Compound; Symmetry; System; Method; Remark; Result
amorphous Ga2O3; -; "O atom (bonded to 3 Ga; 3.39 Å from the defect) at an O vacancy (charge 0; the missing O was bonded to 3 Ga; nearest metals Ga at 1.2 Å, Ga at 1.9 Å, Ga at 2.5 Å, Ga at 3.3 Å and Ga at 3.4 Å)"; LAK on r²SCAN geometries; "such values missed their lab check; a learned potential made the glass; includes a lasting rearrangement of the glass"; quadrupole coupling C_Q of ¹⁷O -5.46 MHz
(0001) facet of a graphite crystal; -; one impact of a neutral 56 eV Ar atom, incidence: normal, aim offset: 0.1 Å from center of widest top-layer gap, impact parameters: 1.32 Å (C, top) and 1.36 Å (C, top), slab: 0 K, depth origin: highest host atom (negative = above); r²SCAN molecular dynamics; "the total energy wasn't well conserved; one trajectory, not a mean"; "gain in potential energy (at 37.3 fs) 37.67 eV; gain in potential energy (at 78.1 fs) 32.91 eV; gain in potential energy (at 105.5 fs) 30.46 eV; gain in potential energy (at 116.1 fs) 22.96 eV; gain in potential energy (at 127 fs) 22.96 eV; gain in potential energy (at 148.8 fs) 17.14 eV"
low quartz (SiO2); -; N_O–N_O pair, charge -1, spin 1/2, about C1 symmetry, nucleus: O with 2 Si at 1.60 to 1.63 Å, 2.68 Å from the atom with the most spin; PBEsol on HSE06 geometries; HSE06, which gave the structure, may spread the hole too far; "isotropic ¹⁷O hyperfine coupling a -11.2 MHz; axial ¹⁷O hyperfine coupling b (A∥ = a + 2b) -4.33 MHz; quadrupole coupling eQVzz/h of ¹⁷O -4.95 MHz; net spin on the atom (in its Voronoi cell) 0.026 electrons"
Cu2O; Pn-3m; Al on Cu's site; G₀W₀@r²SCAN + r²SCAN relaxation energies; "spin-orbit coupling matters here, and is left out; not converged with the cell's size; not checked against measurements"; "transition level above valence band (+2/+1) 0.11 eV; transition level above valence band (+1/0) 0.99 eV"
RhAl; Pm-3m; F trapped at a vacancy of Al, F next to 8 Rh and 6 Al, including the vacancy's formation, F taken from HF with release of H2, removed Al referred to the pure element; DFT (r2SCAN); not checked against measurements; "solution energy (without zero-point energy) 4.23 eV; solution energy (with zero-point energy) 4.14 eV"
InGaZnO4; P2/m; vacancy of Ga next to interstitial H, Ga and Zn ordered in rows, charge -1, spin 1/2, about C1 symmetry, nucleus: O with 2 Ga at 1.89 to 2.18 Å and 2 Zn at 1.98 to 1.99 Å, 2.55 Å from the atom with the most spin; hybrid DFT (HSE06); "this charge is never the stable one; the sign means little, as η is near 1"; "quadrupole coupling eQVzz/h of ¹⁷O 2.94 MHz; field-gradient asymmetry η 0.99"
CH3CH2CHC/MoSi2(10-11) (hexagonal phase, Si termination); -; -; rev-vdW-DF2; -; "net Bader charge on the adsorbate -1.45 e; work function change on adsorption (one adsorbate per 1.07 nm²) -0.49 eV; highest harmonic wavenumber of the adsorbate 3014 cm-1"
(021)-twin boundary in MnP-prototype NiSi; -; -; RPBE; not checked against measurements; grain boundary energy 1.045 J/m²
gaseous RhCp(C2H4)2⁺; -; doublet, cation of: (cyclopentadienyl)bis(ethylene)rhodium; ωB97X-D3(BJ); -; "shortest Rh-C distance (center to ligand) 2.175 Å; longest Rh-C distance (center to ligand) 2.270 Å; C2H4-Rh-C2H4 angle 96 degrees; smallest C2H4-Rh-Cp angle 130 degrees; largest C2H4-Rh-Cp angle 131 degrees"
clean TiN(100) surface; -; O atom (bonded to C and Si, and to Ti of the surface) of intact adsorbed SiMe3(OMe), at a coverage of 0.86/nm²; r²SCAN ΔSCF on r²SCAN+rVV10 geometries; "not checked against measurements; the hole is probably overscreened in this small cell"; "core-level O 1s binding-energy shift (relative to O bonded to C and Si in gaseous SiMe3(OMe), after adding the adsorbate-free surface's work function) -0.74 eV; final-state (screening) part of the O 1s shift (relative to O bonded to C and Si in gaseous SiMe3(OMe), after adding the adsorbate-free surface's work function) -2.13 eV"
gas-phase dissociation SnCl3(OEt)⁺ → SnCl2(OEt) + Cl⁺; -; -; ωB97M-V//ωB97X-D3(BJ); "not checked against measurements; the ion is at best metastable"; dissociation energy at 0 K 6.80 eV
CaSi2; R-3m; point defect Si_i, Si-Si split interstitial at an Si site, axis close to ⟨010⟩; RPBE + dilute-defect thermodynamics; not checked against measurements; "effective (Arrhenius) formation energy at 300 °C (stoichiometric crystal) 2.03 eV; effective (Arrhenius) formation energy at 300 °C (0.2 at.% excess Ca) 2.85 eV; effective (Arrhenius) formation energy at 300 °C (0.2 at.% excess Si) 1.63 eV"